Computed values

With PBE0-D3(BJ)/SMD//B3LYP-D4, we obtain for the wet-etch reaction in which aqueous HF2⁻ breaks the Si-Si bond of silicon modeled as a SiH2(OH)-SiH(SiH3)2 cluster (associative attack at 1 molar etchant, with 3 more water molecules included explicitly) (remark: this method missed its lab check; the change with temperature is unreliable) a log10(k_Eyring/s⁻¹) per bond at 80 °C with 1 mol/L etchant of 3.0. With r²SCAN+rVV10, we obtain for a free-standing (011) slab of polar orthorhombic (Pca21) Hf0.5Zr0.5O2 with 8 cation layers (c-axis polarization, alternating hafnium and zirconium planes, H2O uptake of 1 per 37 Å² per side) (remark: not checked against measurements; it may have no barrier to the lower form; only metastable) an average cation–OH bond length for 2-fold coordinated OH on the negative polar surface of 2.21 Å and a mean net charge from Bader analysis of OH with 2 cation neighbours on the polarisation's negative face of -0.71 e. Calculations on Ga-site Mn in beta-Ga2O3 in C2/m (charge 0, spin 2, on the Ga site with 6 O at a mean 2.00 Å, about C1 symmetry, nucleus: Ga with 4 O at 1.83 to 1.87 Å, 3.31 Å from the atom with the most spin) with DD-PBE0 on HSE06 geometries (remark: the isotropic part lacks core polarization) yield a ⁶⁹Ga isotropic hyperfine coupling of 8.76 MHz and an axial hyperfine coupling constant b of ⁶⁹Ga (with A∥ = a + 2b) of 0.71 MHz. With scalar-relativistic LDA, we obtain for the isolated neutral Se–Cd diatomic system (lowest-energy state found, with respect to the isolated atoms) (remark: not checked against measurements) a V(r = 0.7 Å) of 783.7 eV, a V(r = 0.8 Å) of 481.2 eV, a V(r = 0.9 Å) of 293.4 eV, a V(r = 1 Å) of 178.7 eV, a V(r = 1.1 Å) of 110.3 eV and a V(r = 1.2 Å) of 69.01 eV. Calculations on the elementary step WOCl3* + * → WOCl2* + Cl* on tetragonal WSi2(112) with Si termination with rev-vdW-DF2 (remark: this method puts whole depositions too far uphill; the surface itself rearranges) yield a reaction energy E_rxn, non-interacting separate adsorbates of -0.80 eV. Calculations on the gas-phase reaction Al(CH3CH(CH2)CH3)2(acac) → Al(CH3CH(CH2)CH3)(CH3CHCH2)(acac) + CH3 (acac: acetylacetonate) with ωB97M(2)//PBE0-D3(BJ) (remark: not checked against measurements) yield a heat of reaction, ΔH, at 298 K of 355.4 kJ/mol. With r²SCAN+rVV10, we obtain for the reaction InMe3 → InCH3* + CH3* + CH3* (in which further bonds part too; InMe3 = trimethylindium) on clean Mo(110) (A = 1.12 nm² per cell) (remark: not checked against measurements; other bonds change too) a reaction energy to the adsorbed products, relative to the separated reactants of -4.39 eV. Calculations on Si-site Cr in zinc-blende Ge0.5Si0.5 in F-43m (1×10²⁰ neutral defects per cm³, each with 2 unpaired electrons, host modeled as ordered) with r²SCAN + T-matrix and Boltzmann transport (remark: this method missed its lab check; leaves out scattering by the defect's spin or reorientation; the real, disordered material conducts heat much less well) yield an average phonon-defect scattering rate at 0.5 THz due to force-constant changes only of 0.024 ns⁻¹, an average phonon-defect scattering rate at 1 THz due to force-constant changes only of 0.42 ns⁻¹, an average phonon-defect scattering rate at 1.5 THz due to force-constant changes only of 2.7 ns⁻¹, an average phonon-defect scattering rate at 2 THz due to force-constant changes only of 16 ns⁻¹, an average phonon-defect scattering rate at 3 THz due to force-constant changes only of 100 ns⁻¹ and an average phonon-defect scattering rate at 4 THz due to force-constant changes only of 67 ns⁻¹. With HSE06//r²SCAN+rVV10, we obtain for the removal of one surface atom as H2O(g) on initially bare wurtzite ZnO(10-10), after adsorbing 8.9 HF per nm² (1.34 nm² cell) (remark: not checked against measurements; a rebuilt layer, which a real surface needn't reach; an upper bound) an energy required for removal at the least strongly held site found, any ligands being taken from the surface of 0.72 eV. With G0W0@r²SCAN + r²SCAN relaxation energies, we obtain for Ce on C's site in C in Fd-3m (remark: not converged with the cell's size; less sure for a partly filled d or f shell; an unsure finite-size correction; the host's gap may be too narrow; not checked against measurements) a (+2/+1) thermodynamic transition level above the valence band edge of 1.09 eV. With a collision-limit estimate on PBE0-D3(BJ) with Lindemann falloff, we obtain for the gas-phase reaction cyclo[C(CH2CH3)CH2CH2CH2CH] → cyclo[C(CH2CH3)CH2CH2CHCH] + H (remark: not checked against measurements) a log10 of the upper limit to the rate constant in s⁻¹ at 300 °C in 100 Pa of N2 of -13.5. With HSE06 (relaxed in HSE06), we obtain for fluorine incorporated in place of oxygen in an amorphous oxide of In, Ga and Zn in the atomic ratio 1:1:4 (at an O site with original bond lengths of 1.85 and 1.85 Å (Ga–O) and 1.92 Å (Zn–O), E_F at the CBM, relative to ½F2 and ½O2) (remark: a learned potential made the glass; not checked against measurements; one site in one model) a defect formation energy, q = +1 of -0.29 eV. With ωB97M-V//ωB97X-D3(BJ), we obtain for OH⁻ formation via the gas-phase ion-pair process Se(OH) + e → OH⁻ + Se⁺ + e (remark: not checked against measurements) a thermochemical threshold E_th(0 K) of 10.82 eV. Calculations on the reaction RuO4 → RuO3* + O* at a full inhibitor layer of acetic acid (bound by AcOH → C2H3O2* + ½ H2; 6.7 per nm²), less one molecule per cell, on clean Cu(111) (A = 1.48 nm² per cell) with r²SCAN+rVV10 (remark: not checked against measurements; the inhibitors move aside, over an unknown barrier) yield a transition-state energy referenced to the reactants at infinite separation of -1.68 eV, an activation barrier from the adsorbed state of 0.77 eV, a change in transition-state energy on inhibition, inhibited minus uninhibited, most favourable site on each surface of 1.13 eV and a reaction energy to the adsorbed products, relative to the separated reactants of -1.84 eV. With ωB97M-V/SMD//B3LYP-D4 with no outer waters, we obtain for the complexation of aqueous [Si(OH)4] by C9H7NO to form [Si(C9H6NO)(OH)3] with loss of H2O (ligand, in any protonation state: 8-hydroxyquinolinate) (remark: not checked against measurements, and ωB97M-V/SMD's mean absolute error on binding constants is 8.1 log units) a log10 equilibrium constant (25 °C) of -3.4 and a standard reaction Gibbs energy at 25 °C of 19.2 kJ/mol. Calculations on a lone Ru adatom on the Sn-alloyed Co(0001) surface, with Sn in 25% of top-layer sites with transition-state theory on r²SCAN+rVV10 with RPBE's prefactor (remark: not checked against measurements; the added element's arrangement is assumed; the prefactor is assumed, and may be tenfold off) yield a surface exchange rate per path for the adatom at 25 °C of 3.9e-11 s⁻¹, a surface exchange rate per path for the adatom at 100 °C of 1.4e-06 s⁻¹, a surface exchange rate per path for the adatom at 250 °C of 0.23 s⁻¹ and a surface exchange rate per path for the adatom at 400 °C of 170 s⁻¹. With r²SCAN, we obtain for the 36 Zn atoms in amorphous indium-zinc oxide (1:1 In:Zn) (pristine, quenched model 1) (remark: such values missed their lab check; a learned potential made the glass) an average magnitude of the ⁶⁷Zn quadrupole coupling constant C_Q over all Zn atoms of 22.6 MHz, a ⟨abs(C_Q)⟩ of ⁶⁷Zn over the 33 sites with 4 Zn–O bonds each of 22.5 MHz and a ⟨abs(C_Q)⟩ of ⁶⁷Zn over the 3 sites with 5 Zn–O bonds each of 23.0 MHz. Calculations on a Zn atom (neighbours O at 1.90, 1.90 and 1.90 Å; H at 1.82 Å; nearest metal Zn at 3.02 Å; 1.82 Å from the defect) at interstitial H (charge 0; as H on metal; nearest metals Zn at 1.7 Å, Zn at 1.8 Å, In at 2.9 Å, In at 3.3 Å and In at 3.5 Å) in amorphous In-Ga-Zn oxide (In:Ga:Zn = 2:1:2) with r²SCAN (remark: a learned potential made the glass; the structure isn't a minimum in HSE06; the isotropic part lacks core polarization; this form is never the stable one in HSE06) yield a contact hyperfine coupling to the Zn-67 nucleus of -21.7 MHz, a smallest-magnitude principal value of the ⁶⁷Zn hyperfine tensor of -7.1 MHz, a ⁶⁷Zn hyperfine coupling A_yy (intermediate-magnitude principal value) of -27.2 MHz and a principal ⁶⁷Zn hyperfine coupling constant of largest magnitude of -30.7 MHz. With GGA-PBEsol, we obtain for SrTiO3 in the perovskite structure with 1 La and 1 Al substituting for Sr and Ti, respectively, per 4 f.u. (most stable configuration found, fully relaxed, P1 symmetry, pseudocubic a ≤ b ≤ c) (remark: not checked against measurements) a unit-cell edge length a of 3.845 Å, a unit-cell dimension b of 3.848 Å, a c of 3.886 Å, a formula unit volume V_fu of 57.50 Å^3, an avg. ∠M–X–M (X = anion linking MX₆ octahedra) of 169.9 ° and a maximum lattice angle deviation from 90° of 0.1 °. Calculations on H in an interstitial position in diamond-cubic Ge in Fd-3m (charge +1, defect conc. 1E20 cm-3, w/o free-carrier scattering) with PBEsol (partly with r²SCAN force constants) + T-matrix and Boltzmann transport (remark: the same calculation in r2SCAN missed its lab check on dopants that give free carriers; the host's gap nearly or wholly closes in this functional; rough, as an atom is too loosely held to be harmonic) yield a lattice thermal conductivity at 300 K with a boundary scattering length of 20 nm of 6.55 W/(m K), a lattice thermal conductivity at 300 K with a boundary scattering length of 100 nm of 13.2 W/(m K) and a lattice thermal conductivity at 300 K with a boundary scattering length of 1000 nm of 24.1 W/(m K). Calculations on anatase TiO2 with 7 Ge for Ti in 8 formula units (one quasi-random cell, stress-free) with GGA-PBEsol (remark: the same calculation in r2SCAN+rVV10 missed its lab check; these methods wrongly put other TiO2 phases below rutile) yield a relative energy (rutile = 0) of 165.9 meV per formula unit. Calculations on the reaction O-H* + MoO2Cl2 → O-MoO2Cl* + HCl at a full inhibitor layer of CF3COOH (bound by CF3COOH + OH* → C2O2F3* + H2O; 3.4 per nm²) on non-crystalline SiO2 with 4.1 surface OH groups per square nanometer (A = 1.45 nm² per cell) with HSE06-D3(BJ)//r²SCAN+rVV10 (remark: not checked against measurements; one patch of a glass that a learned potential made; the slab has a lower form) yield a transition-state energy referenced to the reactants at infinite separation of 1.14 eV, an activation barrier from the adsorbed state of 1.56 eV, a reaction energy to the adsorbed products, relative to the separated reactants of 0.54 eV and a ΔE_rxn (separated reactants → separated products) of 0.81 eV. With HSE06 on r²SCAN+rVV10 geometries, we obtain for P42/nmc-phase HfO2 with 6.25% Gd and 3.12% Si cation substitution, compensated by vacancies on 1.56% of the O sites (σ = 0, single SQS configuration, Hf29Gd2SiO63) (remark: not checked against measurements; the tetragonal cell is distorted, and is tetragonal only on average; 4f levels left out) a highest occupied level relative to that of the polar Pca2_1 phase, aligned at the anions of -0.08 eV and a conduction-band offset relative to the polar Pca21 phase (anion-aligned) of 0.31 eV. With r²SCAN, we obtain for vacancy-assisted Co migration in TiC in Fm-3m (replacing titanium, with a titanium-site vacancy as its partner) (remark: not checked against measurements; an upper bound; a lower path may be missing; activation energies built on it missed their lab check) a barrier to long-range 3D migration of 5.62 eV and a maximum saddle-point energy of the dopant-moving jumps, with the lowest dopant–vacancy pair as zero of 4.33 eV.